Computed values

When the reaction Al(acac)Cl2* → Al(acac)Cl* + Cl* on Al/Cu-terminated θ-CuAl2(101) (acac: acetylacetonate) is calculated with harmonic transition-state theory on RPBE//rev-vdW-DF2 (remark: no saddle, as the path falls straight to the products), the log10 of the backward rate constant in s⁻¹ (300 °C, per site at unit coverages) is 7.9 and the log10 of the reaction probability per collision from the gas (300 °C) is -13.3. When the reaction O2* → 2 O* on Ru(10-15) precovered with 8.9 O per nm² (1.35 nm² cell) is calculated with harmonic transition-state theory on optB88-vdW//rev-vdW-DF2 (remark: the same calculation in rev-vdW-DF2 missed its lab check on clean surfaces' barriers; the layer rearranges into a higher form than its reference, and a lower one may exist; the search may have missed a lower arrangement of the layer), the log10 of the backward rate constant in s⁻¹ (300 °C, per site at unit coverages) is -9.2. We ran harmonic transition-state theory on rev-vdW-DF2 on N2O(ads) → N2(ads) + O(ads) on acetylacetonate-covered Mo(110) (2.3 ligands/nm²) (1.75 nm² cell, acac: acetylacetonate) (remark: this method missed its lab check on clean surfaces' barriers; the layer rearranges into a higher form than its reference, and a lower one may exist; the layer has a lower arrangement that the search missed) and found that its log10 of the backward rate constant in s⁻¹ (300 °C, per site at unit coverages) is -13.2. We ran harmonic transition-state theory on r2SCAN+rVV10//rev-vdW-DF2 on the reaction H2* → 2 H* on Ir(211) precovered with 2.2 (MeCp) per nm² (1.82 nm² cell) (remark: the same calculation in rev-vdW-DF2 missed its lab check on clean surfaces' barriers; the barrier may be too high, as the path starts above the reactants' lowest state; the saddle is mainly another motion than the bond's breaking) and found that its log10 of the backward rate constant in s⁻¹ (300 °C, per site at unit coverages) is -1.8 and its log10 of the reaction probability per collision from the gas (300 °C, if the layer doesn't block it) is -4.2.